{"compound": "Al(C2H5)3 adsorbed on Al-terminated RuAl(100) precovered with 3.1 (Cp) per nm²", "system": "1.61 nm² cell", "method": "optB88-vdW//rev-vdW-DF2", "remark": "the same calculation in rev-vdW-DF2 missed its lab check on clean surfaces", "adsorption energy (negative if bound) [eV]": -1.09}
{"compound": "β-ZrF4(100) with one added ZrF4 unit", "system": "reaction ZrBr3* + F* + SiBr4(g) → ZrBr4* + SiFBr3(g) at the added Zr atom (originally bonded to 6 F), 1.54 nm² cell", "method": "RPBE//r2SCAN+rVV10", "remark": "not checked against measurements; a state may be metastable", "reaction energy of the ligand's uptake [eV]": -0.39}
{"compound": "amorphous In-Ga-Zn oxide (In:Ga:Zn = 1:3:6)", "system": "Zn atom (neighbours O at 1.95, 1.97 and 2.12 Å; H at 1.57 Å; nearest metal Zn at 2.79 Å; 1.57 Å from the defect) at interstitial H (charge -1; as H on metal; nearest metals Zn at 1.6 Å, Zn at 1.9 Å, Zn at 2.7 Å, Ga at 2.9 Å and Zn at 3.3 Å)", "method": "HSE06 on r2SCAN geometries", "remark": "such values missed their lab check; a learned potential made the glass; usually not the lowest form at this charge; includes a lasting rearrangement of the glass", "quadrupole coupling C_Q of ⁶⁷Zn [MHz]": 29.2, "field-gradient asymmetry η": 0.70}
{"compound": "TiO2 in the rutile structure with Ti partially replaced by Y and Sb (1 and 1, respectively, in 16 formula units)", "system": "lowest arrangement found, stress-free, space group Cm", "method": "HSE06 on r2SCAN+rVV10 geometries", "remark": "not checked against measurements; the rutile cell can't hold a distortion that may lower it", "computed band gap [eV]": 3.41}
{"compound": "TiN(111), with a full layer of O in the places of the next N, and H on one O in three", "system": "reaction O-H* + SiH3(NiPr2) → O-SiH3* + HNiPr2 (first ligand exchange), 0.93 nm² cell", "method": "r2SCAN+rVV10", "remark": "this method missed its lab check on barriers", "activation barrier (from the adsorbed state) [eV]": 0.37, "transition-state energy (relative to the separated reactants) [eV]": -0.59, "reverse barrier (from an intermediate) [eV]": 0.68, "overall barrier (largest rise from any state to a later one, desorption included) [eV]": 0.59}
{"compound": "InGaZnO4 (amorphous, quench rate = 270 K/ps)", "system": "O atom (neighbours Ga at 1.94 Å (which has 3 O), In at 2.11 Å (5 O), In at 2.20 Å (5 O), In at 2.28 Å (6 O); 3.57 Å from the defect) at an O vacancy holding one H (charge 0; as H on metal; the missing O was bonded to 2 In and 1 Ga; nearest metals Ga at 1.9 Å, In at 2.3 Å, Zn at 2.7 Å, In at 2.7 Å and In at 3.6 Å)", "method": "LAK on r2SCAN geometries", "remark": "not checked against measurements; a learned potential made the glass; it may ionize in a larger cell; this form is never the stable one in HSE06", "isotropic ¹⁷O hyperfine coupling [MHz]": -78.4, "principal ¹⁷O hyperfine value (smallest in size) [MHz]": -69.3, "principal ¹⁷O hyperfine value (middle in size) [MHz]": -69.5, "principal ¹⁷O hyperfine value (largest in size) [MHz]": -96.6}
{"compound": "bixbyite In2O3", "space_group": "Ia-3", "system": "Mg on In's site next to Ti on In's site, charge +1, spin 1/2, on the In site with 6 O at a mean 2.18 Å and the In site with 6 O at a mean 2.19 Å, about C1 symmetry, nucleus: O with 1 Ti at 1.93 Å and 3 In at 2.32 to 2.48 Å, 2.25 Å from the atom with the most spin", "method": "HSE06", "remark": "a lower, rearranged state exists", "principal ¹⁷O hyperfine value (smallest in size) [MHz]": 0.00, "principal ¹⁷O hyperfine value (middle in size) [MHz]": -0.95, "principal ¹⁷O hyperfine value (largest in size) [MHz]": -149, "core-polarization part of the isotropic ¹⁷O hyperfine coupling [MHz]": 43.8}
{"compound": "a free-standing (001) film of 6 cation layers cut from polar orthorhombic (Pca21) ZrO2", "system": "polar axis c, 1×2 cell, with 2 × (OH⁻ added on the positive face and H⁺ added on the negative face), doped with 1 La for Zr and 1 interstitial H per 53 Å² cell, dopants in the middle layers", "method": "r2SCAN on r2SCAN+rVV10 geometries", "remark": "not checked against measurements; includes a rearrangement of a face", "solution energy (taking up hexagonal La2O3 and H2O and giving off monoclinic ZrO2) [eV per La]": -0.104}
{"compound": "*AlCl3 → *AlCl2 + *Cl over Mo(110)", "method": "RPBE//rev-vdW-DF2", "remark": "it probably has a faster way to split; no saddle, as the path falls straight to the products; further bonds break past the saddle", "energy of the proposed path's top above the adsorbed reactant [eV]": 0.59, "energy of the proposed path's top relative to the gas-phase reactant [eV]": -0.72}
{"compound": "reaction of HF2⁻ with SiF3-CF3 in water that breaks the Si-C bond (cluster model of an as-made or post-plasma low-k film)", "system": "3 further explicit waters, etchant at 1 mol/L, associative path", "method": "ωB97M-V/SMD//B3LYP-D4", "remark": "this method missed its lab check; the change with temperature is unreliable", "Gibbs energy barrier at 80 °C (largest rise from the reactants or any minimum reached first) [kJ/mol]": 106.2, "log10 of the Eyring rate per bond in s⁻¹ (80 °C, 1 mol/L of etchant)": -2.8}
{"compound": "*CF3C(O)2CC(CF3)O → *CF3C(O)CC(CF3)O + *O over Rh(100)", "method": "rev-vdW-DF2", "remark": "not checked against measurements", "reaction energy (each species adsorbed separately) [eV]": -0.87}
{"compound": "A-type lanthanum sesquioxide", "system": "N replacing O neighboring Hf replacing La, in its lowest form at each charge", "method": "DD-r2SCAN", "remark": "the supercell may bias an open shell's anisotropy; not checked against measurements", "slope of the formation energy with tensile biaxial strain in the (001) plane (charge +3, Fermi level at the valence band top) [meV/%]": 13, "slope of the formation energy with tensile strain under uniaxial stress along [100] (charge +3, Fermi level at the valence band top, minimum over orientations) [meV/%]": -16, "slope of the formation energy with tensile strain under uniaxial stress along [100] (charge +3, Fermi level at the valence band top, maximum over orientations) [meV/%]": 22}
{"compound": "Cl loss from WO2Cl2* to give WO2Cl* and Cl* on the Si-terminated (112) facet of tetragonal-phase WSi2 already carrying 18.5 W adatoms per nm²", "system": "1.24 nm² cell", "method": "harmonic transition-state theory on rev-vdW-DF2", "remark": "this method missed its lab check on clean surfaces' barriers; the surface itself rearranges; the layer is metastable; may be too fast, as any rise to the separated fragments isn't counted", "log10 of the reaction probability per collision from the gas (300 °C)": 0.0}
{"compound": "wurtzite Al0.75Sc0.25N with 8.33% Zn and 8.33% Hf on the cation sublattice", "system": "stress-free, one quasi-random Al28Sc12Hf4Zn4N48 cell, uniform polarization reversal through the layered hexagonal structure", "method": "r2SCAN+rVV10", "remark": "this method missed its lab check; real films switch at far lower fields", "intrinsic coercive field from the path's steepest slope (forward) [MV/cm]": 11.4, "intrinsic coercive field from the path's steepest slope (backward) [MV/cm]": 10.8}
{"compound": "amorphous In-Zn oxide (In:Zn = 2:1)", "system": "O atom (bonded to 2 In and 2 Zn at 2.00 to 2.09 Å), defect-free, quenched sample 7", "method": "r2SCAN", "remark": "such values missed their lab check; a learned potential made the glass", "quadrupole coupling C_Q of ¹⁷O [MHz]": -2.09, "field-gradient asymmetry η": 0.66}
{"compound": "W substituting for Al at the coincidence interface of RuAl(110) with N-terminated TiN(111)", "system": "one solute atom per 1.64 nm², matched at 13:21 surface cells, rotated by 11.3°, TiN strained by 1.7% and -1.2%", "method": "RPBE", "remark": "not checked against measurements; an idealized interface, with no sites tried inside the TiN", "segregation energy from a substitutional site in bulk RuAl (negative if bound) (most stable site) [eV]": 0.03}
{"compound": "H adatom on Al/Sc-terminated Al3Sc(111) pre-dosed with CH3 at 8.6 nm⁻²", "system": "1.16 nm² cell", "method": "RPBE//rev-vdW-DF2", "remark": "the same calculation in rev-vdW-DF2 missed its lab check on clean surfaces", "formation energy (against H2(g)) [eV]": -0.28, "change in adsorption energy from the clean surface (positive if weaker) [eV]": 0.02}
{"compound": "β-Si3N4(0001) surface terminated with 6.0 NH2 and 6.0 NH per nm²", "system": "band of the N-H stretch of hydrogen-bonded NH2 bonded to Si (the lower in wavenumber of 2 such; one mode per cell) at the reacting site after the step N-HfCl(NH2)2* + NH3 → N-Hf(NH2)3* + HCl (earlier: HfCl4 binds at N-H and loses Cl as HCl, then NH3 replaces the grafted group's Cl with NH2, releasing HCl (twice)), 1.5 nm² cell", "method": "PBEsol", "remark": "not checked against measurements; the product may have lower forms; rough, from few k-points", "infrared intensity (per cell, summed over both in-plane directions) [km/mol]": 560}
{"compound": "BP", "space_group": "F-43m", "system": "in tension along [100], other stresses relaxed", "method": "r2SCAN", "true tensile stress (at 1% tensile strain) [GPa]": 3.37, "true tensile stress (at 2.5% tensile strain) [GPa]": 8.41, "true tensile stress (at 5% tensile strain) [GPa]": 16.7, "true tensile stress (at 7.5% tensile strain) [GPa]": 24.7, "true tensile stress (at 10% tensile strain) [GPa]": 32.3, "true tensile stress (at 12.5% tensile strain) [GPa]": 39.4}
{"compound": "bimolecular gas-phase exchange InF3 + SiH2I2 → InF2I + SiH2FI", "method": "CCSD(T)//ωB97X-D3(BJ)", "remark": "not checked against measurements", "reaction enthalpy at 298 K [kJ/mol]": -152.3}
{"compound": "α-cristobalite SiO2(101) with 2.4 OSiMe3 and 2.4 OH per nm²", "system": "C atom (in a molecule with no bond to the surface; bonded to 2 H, N and C; one of 4 alike) of intact adsorbed Zr(NEtMe)4, coverage 0.61 per nm²", "method": "PBEsol ΔSCF on r2SCAN+rVV10 geometries", "remark": "its lab check passed, but had no case like this; one of several forms of this termination", "core-level C 1s binding energy (from the vacuum level of the adsorbate-free surface, calibrated to one measured line) [eV]": 290.16}
{"compound": "Zn2SiO4 (amorphous)", "system": "reaction Si-O + CH3OH → Si-OCH3 + H-O of one molecule with one Si-O bond, at one 1.62 Å bond picked as typical, with the attacked Si bonded to 4 O, and the leaving O to 1 Si and 2 Zn at angles of 120° and 141° to the bond", "method": "transition-state theory on r2SCAN+rVV10", "remark": "not checked against measurements; a learned potential made the glass; other bonds change too; includes the molecule's move from another atom, where it may react more easily; rough, as the saddle's unstable mode wasn't resolved; leaves out any barrier to the bond's final parting; no tunnelling or back reaction", "log10 of the prefactor in s⁻¹ (including the zero-point term, 25 °C)": 13.4, "log10 of the prefactor in s⁻¹ (including the zero-point term, 400 °C)": 13.1, "log10 of the prefactor in s⁻¹ (including the zero-point term, 900 °C)": 13.0}
{"compound": "TiSi2 (titanium disilicide)", "space_group": "Cmcm, no. 63", "system": "Ga diffusing by the vacancy mechanism, on Si's site, paired with a vacancy of Si, axes a < c < b", "method": "r2SCAN", "Bader charge of Ga (in the lowest state) [e]": -0.20, "magnetic moment of Ga (in the lowest state) [μB]": 0, "relaxation volume (in the lowest state) [Å³]": -0.9, "shortest Ga-Si distance (in the lowest state) [Å]": 2.53, "shortest Ga-Ti distance (in the lowest state) [Å]": 2.69}
{"compound": "m-Hf0.5Zr0.5O2 (111) slab in vacuum (P21/c, 6 cation layers)", "system": "Hf and Zr in alternate planes, bare, doped with 2 La for Hf and 1 O vacancy per 49 Å² cell, dopants in the outermost cation layer", "method": "r2SCAN+rVV10", "remark": "not checked against measurements; the k-mesh can miss a band edge", "ionisation energy (face near the dopants) [eV]": 6.46, "ionisation energy (far face) [eV]": 7.07, "electron affinity (face near the dopants) [eV]": 2.25, "electron affinity (far face) [eV]": 2.86, "computed band gap (counting any surface states) [eV]": 4.21}
{"compound": "indium zinc oxide (amorphous, 5 In per 1 Zn)", "system": "In atom (bonded to 6 O at 2.16 to 2.24 Å), defect-free, quenched sample 7", "method": "HSE06 on r2SCAN geometries", "remark": "such values missed their lab check, which had only other elements; a learned potential made the glass", "quadrupole coupling C_Q of ¹¹⁵In [MHz]": -139}
{"compound": "sphalerite-type ZnS(110) with a 2:1 mix of molecular and dissociated (SH + H) H2S, totaling one molecule per surface Zn", "system": "band of the S-H stretch of SH bonded to Zn (mixed with the free S-H stretch of hydrogen-bonded SH2 bonded to Zn; one mode per cell), 1.2 nm² cell", "method": "PBEsol", "mean length of the stretching bonds [Å]": 1.358}
{"compound": "one Ir adatom on the Ag(111) surface biaxially compressed by 1.5%", "method": "transition-state theory on RPBE with r2SCAN+rVV10's prefactor", "remark": "not checked against measurements; functionals disagree on its spin; only a scale, as the barrier is under 3 kT", "rate per path of hopping in the easiest direction (25 °C) [s⁻¹]": 1.1e+11, "rate per path of hopping in the easiest direction (100 °C) [s⁻¹]": 1.9e+11, "rate per path of hopping in the easiest direction (250 °C) [s⁻¹]": 3.6e+11, "rate per path of hopping in the easiest direction (400 °C) [s⁻¹]": 5e+11}
{"compound": "initially bare diamond(100), with symmetric dimers (2×1), after adsorbing 4.0 Cl per nm²", "system": "removal of one surface atom as CCl2(g), 1.01 nm² cell", "method": "RPBE//r2SCAN+rVV10", "remark": "not checked against measurements; an upper bound; r2SCAN+rVV10's magnetism here may be an artefact", "removal energy (at the easiest site found, with any ligands taken from the surface) [eV]": 7.56}
{"compound": "one Ca atom on free-standing monolayer 1H-MoS2 with a vacancy of one Mo and all its six S neighbours", "system": "where it lands", "method": "r2SCAN+rVV10", "shortest Ca-S distance [Å]": 3.21}
{"compound": "the reaction Ni(CH2CHCH2)(Cp)* → Ni(Cp)* + CH2CHCH2* on Ni/Si-terminated NiSi(111) precovered with 1.7 CH2CHCH2 per nm²", "system": "1.16 nm² cell", "method": "harmonic transition-state theory on optB88-vdW//rev-vdW-DF2", "remark": "the same calculation in rev-vdW-DF2 missed its lab check on clean surfaces' barriers; only an estimate, as no saddle converged; may be too fast, as any rise to the separated fragments isn't counted", "log10 of the forward rate constant in s⁻¹ (200 °C)": 9.1, "log10 of the forward rate constant in s⁻¹ (300 °C)": 9.9, "log10 of the forward rate constant in s⁻¹ (400 °C)": 10.4, "log10 of the reaction probability per collision from the gas (300 °C, if the layer doesn't block it)": 0.0}
{"compound": "wurtzite GaN", "space_group": "P63mc", "system": "Sn on Ga's site next to a vacancy of Ga, charge 0, spin 1, about Cs symmetry, nucleus: Ga with 4 N at 1.93 to 1.95 Å, 1.93 Å from the atom with the most spin, mean of 2 alike", "method": "HSE06", "remark": "the isotropic part lacks core polarization", "isotropic ⁶⁹Ga hyperfine coupling a [MHz]": -52.6, "axial ⁶⁹Ga hyperfine coupling b (A∥ = a + 2b) [MHz]": 0.53}
{"compound": "Cl on O's site in amorphous Ga-Zn oxide (Ga:Zn = 2:1)", "system": "mean over sites", "method": "HISS", "remark": "a learned potential made the glass; not checked against measurements", "reaction energy of filling the O vacancy (negative if favourable) (from ½Cl2, charge 0 when empty and +1 when filled, Fermi level at the conduction band minimum) [eV]": -1.36, "reaction energy of filling the O vacancy (negative if favourable) (from ½Cl2, charge +2 when empty and +1 when filled, Fermi level at the conduction band minimum) [eV]": -3.01}